First-principles data

Task: estimate the SCAN result for tetragonal RbScO2 (I-42d).
Answer: mean electron effective mass 0.46 electron masses